Computed values

compound	case	method	remark	transition level above valence band of In0.5Ga0.5As (0/-1) [eV]	transition level above valence band of In0.5Ga0.5As (0/-2) [eV]
an As dangling bond (backed by one As, one Ga and one In) with added SH near the interface of Al2O3 on As-terminated In0.5Ga0.5As(001)	0.9 Å into the In0.5Ga0.5As from interface 1, the upper As-terminated (001) face of In0.5Ga0.5As against Al2O3	HISS	one site in one model; one charge is only metastable; a lower structure may be missing; the passivant also bonds to other atoms; the passivant doesn't stay bonded at the defect; the defect moves or rebonds away from this site; the same calculation in HSE06 missed its lab check	1.00	0.87